DFT-LDA gives AlCoZr6Sb (space group P-62m) (remark: doubtful: it includes the strain energy of another functional's geometry) a ΔEf of -0.49 eV atom⁻¹.

r2SCAN+D3(BJ) gives a two-dimensional (2D) nanosheet of gallium(II) sulfide (GaS) (space group P-6m2) (4L) an EA of 3.93 eV.

PBE+D3(BJ) gives Ga3In3S2Se4 (space group Cm) a hole eff. mass (directional harmonic avg.) of 0.196 m_e.

DFT (r2SCAN) predicts that SnGe (10-10) (space group P6_3mc) (H-terminated 11.2 Å slab) has an EA of 3.82 eV.

DFT (PBE) gives the neutral O_i defect in Si2GeO6 (space group C2) (36-atom cell, chemical potentials of the pure elements) an energy of formation of 1.98 eV.

MACE-MPA-0 (machine-learned potential) predicts that GaLuO3 (space group R3c) has a stiffness matrix element C44 of 64.48 GPa and a frequency of the highest optical mode at Γ in the computed cell of 615.4 cm-1.

PW91 predicts that Ti3HfN4 (space group Cmmm) has a density of electronic states g(E) within roughly 0.4 eV on either side of the Fermi level of 0.416 states/eV per atom.

rVV10 gives the neutral V_Te defect (site 3 of 3) in MoWSTe3 (space group P3m1) (24 atoms/cell) (remark: doubtful: the moment doesn't fit the electron count, so bands are partly filled on this k-mesh) a cell spin magnetic moment of 1.554 μB and a largest single-site spin moment (m_max) of 0.345 μB.

PET-OMat-S (machine-learned potential) predicts that the Fe_Co defect in PtCoSi2 (space group Pmc2_1) (1 in every 8 substituted) has an energy of substitution of 0.28 eV.

revPBE+D3 gives the neutral V_Cl defect (site 3 of 3) in Mg2Cl3Br (space group P3m1) (24 atoms/cell) a cell spin magnetic moment of 1 μB and a largest single-site spin moment (m_max) of 0.032 μB.

Measurements on PbS (Fm-3m) find an ionisation energy of 5 eV (photoemission threshold). SCAN predicts that the (110) surface of galena (lead(II) sulfide) (film thickness 4.2 Å) has an ionization potential (IP) of 5.07 eV.

DFT (PBE) gives the P_S defect (site 3 of 3) in Hg6S3Se2Te (space group P3m1) (16.7% P substitution) an a of 4.350 angstrom, a lattice parameter c of 21.73 angstrom, a mean distance between the dopant and its 4 nearest neighbours of 2.556 angstrom and a relative change in volume per atom of -0.467 %.

DFT (PBE) gives MoTiSi2 (100) (space group Pmn2_1) (film thickness 5.9 Å) (remark: doubtful: it includes the strain energy of another functional's geometry) an E_surf of 1.95 J m-2.

DFT (PBE) predicts that In2CTe (space group R3m) has an a of 4.012 angstrom and a lattice parameter c of 22.11 angstrom.

LAK gives Cd12S9TeSe2 (space group P31m) a hole eff. mass (directional harmonic avg.) of 0.431 m_e.

DFT (PBE) gives CuPt-type GaInAs2 (11-20) (film thickness 4.2 Å) an EA of 3.66 eV.